With HSE06 on r2SCAN geometries, we obtain for Se substituting for N at a prismatic stacking fault (PSF) on (11-20) in AlN (#186) (with a shift of 1/2[1-101], charge +1) (remark: not checked against measurements) an E_seg at the site nearest the fault plane, negative for binding of -0.606 eV.
With PBEsol on r2SCAN geometries, we obtain for Cr replacing Ru at the coherent twin interface with (10-12) twin plane in Ru (#194) (remark: not checked against measurements; the guest's magnetic state differs between sites; this method finds another magnetic state) an E_seg at the tighter in-plane site of the fault, negative for binding of -0.495 eV.
With HSE06 on r2SCAN geometries, we obtain for Ge replacing B at the coherent twin interface with (111) twin plane in BN (#216) (a rotation twin, charge +1) (remark: not checked against measurements) a dopant segregation energy at the site closest to the fault plane, taken from the side of the polar fault with the lower dopant energy, negative values meaning segregation is favored of -0.093 eV and a minimum segregation energy over sites near the planar fault, for the side of the polar fault on which the defect has the lower energy, negative if bound to the fault of -0.137 eV.
Calculations on Pt substituting for Al at the (110) antiphase boundary in AlRu (#221) (with a shift of 1/2[1-11], after sliding sideways from the ideal structure) with r2SCAN (remark: not checked against measurements) yield an E_seg at the site nearest the fault plane, negative for binding of -0.512 eV.